DFT results

clean β-Si₃N₄(0001) slab, surface Si atom (bonded to 3 N, and to N of the adsorbate; 0.3 Å below the adsorbate-free surface's top heavy atom; one of 3 alike) beside intact adsorbed W(NtBu)2(NMe2)2, adsorbate coverage of 0.67 per nm²; r²SCAN on r²SCAN+rVV10 geometries (remark: the surface is metastable, as it has a lower form; partly dissociated, with a bond stretched by over 18%); atoms-in-molecules (AIM) charge on Si in the ground state 3.05 e; Bader charge on Si in the core-hole state, including the charge of the hole 2.97 e; range of initial-state Si 2p3/2 core-level shifts among like atoms (max − min) 0.29 eV